DFT results

With r2SCAN meta-GGA, we obtain for regular Hf-O bond near the a-HfO2/a-SiO2 interface (2.1 Å into the amorphous HfO2 from interface 1, total charge 0, reaction: Hf-O + HF → Hf-F + H-O) (remark: one path at one site in one model; not checked against measurements) an ETS − EIS of 1.13 eV, a reverse barrier of 0.04 eV and a reaction energy of 1.08 eV.